We ran LDA on the neutral Se vacancy in a sheet of germanium selenide (supercell of 36 atoms) and found that its ionisation energy is 4.3 eV. We ran PBEsol on the (11-20) surface of Y3Si2I (P-3m1) (4.1 Å film) and found that its ionisation energy is 3.8 eV. When Si substituting for N in orthorhombic boron nitride (Cmc2_1) (doped at 1 in 16, biaxially strained by +1.6% in the (11-20) plane) is calculated with PBEsol, the unit-cell parameter a is 2.580 Å, the lattice parameter b is 4.474 Å, the unit-cell edge length c is 4.273 Å, the average distance from the dopant site to its 4 nearest neighbors is 1.841 Å and the relative change in volume per atom is 1.810 %. We ran PBEsol on a neutral Al vacancy (site 1 of 2) in InAl2N3 (P63mc) (36-atom cell, from the pure elements) and found that its formation enthalpy is 8.7 eV. When Sr substituting for Y (site 3 of 5) in monoclinic La1 O9 Y5 (Cm) (20% Sr-doped) is calculated with PBEsol, the cell spin magnetic moment is 1 μ_B and the largest local magnetic moment (spin contribution) is 0.198 μ_B. We ran HSE06@PBE on the neutral Hf vacancy in monoclinic ordered Hf0.5Zr0.5O2 (P2_1/m) (supercell of 24 atoms) and found that its theoretical largest energy gap near the Fermi level is 2.708 eV, its theoretical energy separation between the highest filled and lowest empty states is 2.250 eV, its cell spin magnetic moment is 2 μ_B and its largest local magnetic moment (spin contribution) is 0.686 μ_B. When the (0 0 1) surface plane of MnP-type nickel monosilicide (Pnma) (film thickness 5.5 Å) is calculated with PBE, the work function Φ is 4.2 eV. As measured, NiSi (Pnma) has a work function of 4.82 eV. When C substituting for N (site 6 of 8) in monoclinic ordered Si0.5Ge2.5N4 (Cc) (site fraction 1/16) is calculated with r²SCAN (remark: doubtful), the theoretical largest energy gap near the Fermi level is 1.768 eV. We ran PW91 on the neutral O vacancy (site 5 of 8) in monoclinic Al3 Be2 Ga1 O8 (Pm) (pure-element reservoirs, 42-atom supercell) (remark: doubtful: it includes the strain energy of another functional's geometry) and found that its formation enthalpy is 6.4 eV. When YTaCl8 (P2) is calculated with PBE+D3(BJ), the enthalpy of formation is -1.8 eV atom⁻¹. When S substituting for N (site 3 of 8) in Zr3Ti4NbN8 (Pm) (12.5% S) is calculated with r²SCAN, the D(E) averaged from about 0.4 eV below to about 0.4 eV above E_F is 0.341 states/eV per atom. We ran PET-OMat-S (machine-learned potential) on B33 NiTi (Cmcm) and found that its enthalpy of formation is -0.4 eV atom⁻¹. As measured, NiTi (phase not stated) has a formation enthalpy of -16.05 kcal/mol (298 K). When the (111) surface of Cr (Im-3m) (4.1 Å film) is calculated with WC, the work function Φ is 4.0 eV. As measured, Cr (Im-3m) has a work function of 4.5 eV (in vacuum). We ran HSE06 on SrLa2P2Cl2 (Cc) and found that its theoretical largest energy gap near the Fermi level is 1.775 eV and its theoretical energy separation between the highest filled and lowest empty states is 1.775 eV. When a two-dimensional (2D) nanosheet of trigonal ordered In0.5Ga0.5Se (P-3m1) (1-layer) is calculated with MACE-MPA-0+D3(BJ) (machine-learned potential), the energy of cleavage is 0.3 J m-2. When a neutral Li interstitial in GaAlN2 (P3m1) (36-atom cell, from the pure elements) is calculated with PBEsol (remark: doubtful: it includes the strain energy of another functional's geometry), the formation enthalpy is 3.0 eV. We ran PBE+D3 on the (110) surface of ZnTe (F-43m) (13.1 Å film) and found that its E_vac − E_CBM is 3.5 eV. Measurements on ZnTe (F-43m) find an electron affinity of 3.5 eV (approximate value). We ran PBE on Sn substituting for Sb in a sheet of antimony selenide (site fraction 1/14) and found that its theoretical largest energy gap near the Fermi level is 0.218 eV and its theoretical energy separation between the highest filled and lowest empty states is 0.026 eV. When Al substituting for Ge in orthorhombic Ge2 La1 Pd2 (Fmmm) ((110) biaxial strain ε_∥ = +1.6% (ordered-cell indexing), 25% Al) is calculated with SCAN, the D(E) averaged from about 0.4 eV below to about 0.4 eV above E_F is 0.606 states/eV per atom. We ran PBE on the neutral Te vacancy (site 7 of 7) in trigonal Mo3 Se1 Te7 W1 (P3m1) (pure-element reservoirs, 36-atom supercell) (remark: doubtful: it includes the strain energy of another functional's geometry) and found that its formation enthalpy is 2.2 eV. We ran PBE+D3(BJ) on Cl substituting for S (next to 1 Hf and 2 Zr) in monoclinic ordered Hf0.5Zr0.5S2 (P2/m) (biaxially strained by +2% in (100) (hexagonal {0001}), doped at 1 in 16) and found that its unit-cell parameter a is 5.726 Å, its lattice parameter b is 3.694 Å, its unit-cell edge length c is 6.394 Å, its average distance from the dopant site to its 3 nearest neighbors is 2.727 Å and its relative change in volume per atom is 0.518 %. When the (11-20) surface plane of trigonal lanthanum yttrium oxide (P3m1) (film thickness 5.7 Å) is calculated with HSE06@PBE, the E_vac − E_CBM is 1.2 eV. When Ag2CoSn (P4/nmm) is calculated with PBE, the D(E) averaged from about 0.2 eV below to about 0.2 eV above E_F is 0.444 states/eV per atom. When N substituting for O (next to 2 Sn and 1 Zn) in monoclinic zinc metastannate (C2/m) (16.7% N-doped) is calculated with PBEsol, the unit-cell parameter a is 12.86 Å, the lattice parameter b is 3.260 Å, the unit-cell edge length c is 6.112 Å, the average distance from the dopant site to its 3 nearest neighbors is 2.036 Å and the relative change in volume per atom is 1.893 %.